DFT results

the reaction Mo(NH2)Cl* → Mo(NH)Cl* + H* on Mo/N-terminated β-Mo2N(001) by rev-vdW-DF2 (remark: this method puts whole depositions too far uphill; the program warned about an electronic state) => reaction energy for separately adsorbed reactants and products -0.12 eV
clean iridium (111) surface, reaction BuSH → C4H9S* + H* (by C-H scission; BuSH = butanethiol), supercell area of 1.02 nm² by optB88-vdW//r2SCAN+rVV10 (remark: r2SCAN+rVV10 missed its lab check on barriers) => surface reaction barrier starting from the adsorbed state 0.90 eV, E_TS relative to the separated reactants -0.78 eV
adsorbed platinum cluster of 5 atoms on clean α-Al2O3(0001), no reaction with the surface by rev-vdW-DF2 (remark: the same calculation in r2SCAN+rVV10 missed its lab check; the flat form isn't level) => energy of the heaped or upright form less the flat-lying form -0.15 eV
an O dangling bond (backed by one Si) near the interface of SiO2 on the polar faces of 4H-SiC, 3.3 Å into the amorphous SiO2 from interface 1, the Si face, (0001), of 4H-SiC against SiO2, total charge 0, reaction: O-H → bare O + H in a nearby bond by r2SCAN + harmonic transition-state theory (remark: one path at one site in one model; the bonds that change differ from those named; only H's modes are counted; no tunnelling; not checked against measurements) => factor by which the forward reaction is faster with hydrogen than with deuterium at 125 °C 4.4, factor by which the forward reaction is faster with hydrogen than with deuterium at 400 °C 2.6, deuterium kinetic isotope effect (k_H/k_D) for the backward reaction at 125 °C 3.7, deuterium kinetic isotope effect (k_H/k_D) for the backward reaction at 400 °C 2.3
a-In–Ga–Zn–O with cation ratio In:Ga:Zn = 3:1:2, O atom (neighbours Zn at 1.98 Å (which has 4 O), In at 2.13 Å (6 O), In at 2.19 Å (6 O), In at 2.23 Å (5 O)), undefected host, quenched structure no. 2, broadening width 1 eV, energies corrected to reproduce the experimental peak in ZnO by r2SCAN with a full core hole (remark: not checked against measurements; a learned potential made the glass) => peak absorption cross section at the oxygen K edge (1st peak out of 4) 0.82 Mb, cross section at the 2nd of 4 maxima in the O K-edge NEXAFS 0.92 Mb, O K-edge XANES peak cross-section (peak 3 of 4) 0.89 Mb, O K-edge XAS peak cross-section (peak 4 of 4) 0.91 Mb
HF2⁻-induced splitting of Si(CH3)3-NHSiH3 (SiCN model cluster) at its Si–N bond under aqueous conditions, associative attack at 1 molar etchant, with 3 more water molecules included explicitly by ωB97M-V/SMD//B3LYP-D4 (remark: this method missed its lab check; in ωB97M-V/SMD it lies below a neighboring minimum, so is no barrier from that side) => Gibbs energy of the Si–N cleavage transition state (TS2) at 25 °C measured from the reactants at infinite separation 41.8 kJ mol⁻¹
AlN (P6_3mc, No. 186), ordered alloy with In substituting for 1 of 8 Al atoms, wurtzite-type, uncharged Al7InN8 cell in space group P3m1, [0001] tensile loading with all other stresses relaxed to zero by DFT (PBEsol) (remark: not checked against measurements; earlier instabilities weren't tested) => tensile σ_ideal (first true-stress peak) 35.7 GPa, engineering strain corresponding to the ideal tensile strength 13.9 %, ideal tensile strength change (σ_alloy − σ_host)/σ_host -13.2 %
β-Si3N4(0001) slab terminated by 6.0 NH2 and 6.0 NH per square nanometer of surface, surface N atom (bonded to 2 Si, and to Hf of the adsorbate; 1.5 Å below the adsorbate-free surface's top heavy atom) beside the adsorbed product of the step Hf-N-H* + TaCl5 → Hf-N-TaCl4* + HCl (earlier: HfCl4 binds at N-H and loses Cl as HCl, then NH3 replaces the grafted group's Cl with NH2, releasing HCl (three times)), at a coverage of 0.67/nm² by PBEsol ΔSCF on r2SCAN+rVV10 geometries (remark: its lab check passed, but had no case like this; the product may have lower forms) => N 1s core ionization energy (relative to the vacuum level of the surface with no adsorbate, calibrated using one experimental peak) 399.88 eV, N 1s core-level shift with respect to the substrate line -0.67 eV
interface joining the (111) face of fcc copper to the (110) face of CsCl-type OsAl, from bottom to top, interface supercell of 12:5 surface cells, strain no more than 1.7%, close-packed rows 5° off those of the crystal before by DFT (PBEsol) (remark: the same calculation in r2SCAN missed its lab check; an idealized interface) => work of adhesion of OsAl on Cu 3.64 J m⁻²
RuTi (Pm-3m, No. 221), molybdenum-on-titanium substitution, rich conditions defined by equilibrium with the elemental solids or by vacancy formation energies falling to zero, other intermetallic or compound phases disregarded by optB86b-vdW on r2SCAN geometries (remark: not checked against measurements) => solution energy of Mo under Ru-rich conditions, relative to bulk Mo 0.46 eV, solution energy of Mo under Ti-rich conditions, relative to bulk Mo 1.99 eV
F-substituted Cl:Si(100)-(2×1) (5.1 F/nm² replacing Cl, originally one Cl per dimer atom), recoil ejection of F from the surface, T = 0 K, cell area A = 1.18 nm², E_recoil = 6.879 eV, outward and ⊥ surface, F bound to 1 surface Si, height −0.42 Å relative to the topmost atom, single trajectory by r2SCAN molecular dynamics => mag. moment on the F (atomic spheres, 6.75 fs) 0.00 Bohr magnetons, mag. moment on the F (atomic spheres, 14.92 fs) 0.00 Bohr magnetons, mag. moment on the F (atomic spheres, 25.41 fs) 0.35 Bohr magnetons, mag. moment on the F (atomic spheres, 36.51 fs) 0.50 Bohr magnetons, mag. moment on the F (atomic spheres, 52.93 fs) 0.57 Bohr magnetons
formation of [CeF6]³⁻ and H2O from [CeF5(H2O)]²⁻ and F⁻ in aqueous solution by PBE0-D3(BJ)/SMD//B3LYP-D4 with 12 explicit outer waters (remark: the same calculation in ωB97M-V/SMD missed its lab check; the method's mean absolute error on like measurements is 2.2 log units) => base-10 logarithm of the binding constant K at 25 °C 0.5